DFT results

BiGaSe3 (P2_1/m) / HSE / theoretical smallest direct gap: 1.312 eV
Sc6MnGa5(001) surface (Immm), thickness t = 13.9 Å / r²SCAN / work function: 4.0 eV
La3Co2Ge4 (C2/m), (010) surface, 4.2 Å film / BEEF-vdW / density of states within about 0.2 eV of the Fermi level: 0.747 states/eV per atom
In2Ga4P3Sb3 (P3m1) / HSE12s+SOC / theoretical gap between filled and empty levels: 0.090 eV
RhZn7 (Fm-3m), neutral V_Zn defect (next to 2 Rh and 10 Zn), 32-atom host supercell / r2SCAN+D3(BJ)-ATM / density of states within about 0.4 eV of the Fermi level: 0.344 states/eV per atom
AlPSiS, neutral S_P defect in a sheet, 48-atom supercell, elemental reference states / WC (remark: doubtful: it includes the strain energy of another functional's geometry) / formation energy: 0.3 eV
YZrN2 (P4/mmm) / r²SCAN / volume: 13 Å³ per atom
barium iridium trioxide (BaIrO3) (C2/c), Ca_Ba defect (10-fold site), site fraction 1/6 / r²SCAN / density of states within about 0.4 eV of the Fermi level: 0.583 states/eV per atom